DFT (r2SCAN) gives Mn substituting for Ti (site 1 of 2) in CrTiHfN3 (Cm) (1 in 6) (remark: doubtful) a substitutional energy of 2.33 eV.

TM gives Cd_Zn (14-fold site) in Zn8Pd4La (C2/m, No. 12) (1 in 16) (remark: doubtful: it includes the strain energy of another functional's geometry) a substitutional energy of 0.13 eV.

PET-OMat-S (machine-learned potential) gives Co_Pt (next to 6 Pt and 6 Rh) in Pt7Rh2 (P-31m, No. 162) (1 in 21) a substitutional energy of -0.12 eV.

DFT (r2SCAN) predicts that Rh_Ge in spinel nickel germanate (1 in 4) has a substitutional energy of 4.75 eV.

DFT (PBEsol) gives Sb substituting for Mg (12-fold site) in MgB7 (C2/m) (1 in 8) a substitutional energy of 6.46 eV.

r²SCAN+D3(BJ) gives I_Te in MoWSe3Te (P-3m1, No. 164) (1 in 8) a substitutional energy of 1.09 eV.

DFT (r2SCAN) predicts that Sr_Ba in In4AuPd3Ba2 (C222, No. 21) (1 in 6) (remark: doubtful: it includes the strain energy of another functional's geometry) has a substitutional energy of 0.05 eV.

hybrid DFT (HSE06) gives As_Bi in GaBiO3 (Pcca, No. 54) (1 in 8) (remark: doubtful: it includes the strain energy of another functional's geometry) a substitutional energy of 0.42 eV.

DFT (r2SCAN) gives Si_As in FeLiAs2O7 (C2, No. 5) (1 in 6) a substitutional energy of -3.34 eV.

hybrid DFT (HSE06) predicts that Cd_In (site 1 of 5) in AlIn5N4As2 (P3m1, No. 156) (1 in 15) (remark: doubtful: it includes the strain energy of another functional's geometry) has a substitutional energy of 0.05 eV.

SOGGA gives Pb_Ga (site 3 of 3) in AlGaP2 (C2, No. 5) (1 in 9) (remark: doubtful: it includes the strain energy of another functional's geometry) a substitutional energy of 2.17 eV.

SevenNet-0 (machine-learned potential) predicts that Zr_Hf in CrHf2B6 (P-31m, No. 162) (1 in 6) has a substitutional energy of 0.24 eV.

r²SCAN+rVV10 predicts that In substituting for Mn (12-fold site) in antiperovskite Mn4N (Pm-3m) (1 in 32) has a substitutional energy of -1.14 eV.

hybrid DFT (HSE06) predicts that S substituting for Se (site 3 of 3) in NbMoSe3Te (P-3m1) (1 in 18) (remark: doubtful: it includes the strain energy of another functional's geometry) has a substitutional energy of -0.13 eV.

hybrid DFT (HSE06) gives Sn_Co in AlCo2Si2 (P-3m1, No. 164) (1 in 12) a substitutional energy of 3.92 eV.

DFT (r2SCAN) predicts that Pb_Al (next to 6 Al, 3 Co, 2 Ni and 3 Ru) in Al3NiCoRu (P3m1, No. 156) (1 in 18) (remark: doubtful: two programs disagree under PBEsol) has a substitutional energy of 4.00 eV.

mBEEF gives Ge substituting for Bi in Ag4BiSb (F-43m) (1 in 4) (remark: doubtful: it includes the strain energy of another functional's geometry) a substitutional energy of 0.41 eV.

PET-OMAD-S (machine-learned potential) predicts that Ru_Al in Al2Pd (Fm-3m, No. 225) (1 in 32) has a substitutional energy of 2.35 eV.

hybrid DFT (HSE06) predicts that Zr_Ti in NiAs-type titanium monosulfide (1 in 18) has a substitutional energy of -0.07 eV.

hybrid DFT (HSE06) predicts that P_S (2-fold site) in BiAu5S4 (P-1, No. 2) (1 in 12) (remark: doubtful: it includes the strain energy of another functional's geometry) has a substitutional energy of 0.90 eV.

PET-OMat-S (machine-learned potential) predicts that Lu_Sc in In4Pd2Sc3 (P3, No. 143) (1 in 9) has a substitutional energy of -0.10 eV.

r²SCAN+rVV10 gives H_O (site 3 of 4) in Mn2Ca3O7 (Cmc21, No. 36) (1 in 28) (remark: not the ground state; doubtful: it includes the strain energy of another functional's geometry) a substitutional energy of 2.77 eV.

PET-MAD-S 1.6 (machine-learned potential) gives P_C in Si4CGe3 (I-42m, No. 121) (1 in 8) a substitutional energy of -0.62 eV.

HSE06+D3(BJ) predicts that Ga_In (site 2 of 6) in In6Se5S (P3m1, No. 156) (1 in 18) (remark: doubtful: it includes the strain energy of another functional's geometry) has a substitutional energy of -0.08 eV.

r²SCAN+rVV10 gives Cr_Pt in PtN2 (platinum pernitride) (Pa-3, No. 205) (1 in 8) (remark: doubtful: it includes the strain energy of another functional's geometry) a substitutional energy of -1.21 eV.

hybrid DFT (HSE06) predicts that Ca_Rb (next to 3 Cu, 4 K, 4 Rb and 3 Sb) in CuK2Rb3Sb2 (R-3m, No. 166) (1 in 12) has a substitutional energy of 0.43 eV.

DFT (PBEsol) predicts that Al_Ge in Pd4LaGe2 (P42/mnm, No. 136) (1 in 8) has a substitutional energy of -0.06 eV.

DFT (PBEsol) predicts that As_Te (site 1 of 3) in Cd6STe5 (C222, No. 21) (1 in 20) has a substitutional energy of 1.44 eV.

DFT (PBEsol) predicts that In substituting for Ag in Au4Ag (I4/mmm) (1 in 5) (remark: doubtful) has a substitutional energy of -0.39 eV.

SOGGA11 gives Zn substituting for Al in Hf4AlGe7 (C2) (1 in 4) (remark: doubtful: it includes the strain energy of another functional's geometry) a substitutional energy of 0.44 eV.

DFT (PBEsol) predicts that Sn_In (site 2 of 2) in GaIn2As3 (R3, No. 146) (1 in 8) has a substitutional energy of 0.78 eV.

DFT (LDA) gives P_Sb (site 2 of 3) in Al6AsSb5 (C2, No. 5) (1 in 20) (remark: doubtful: it includes the strain energy of another functional's geometry) a substitutional energy of -0.56 eV.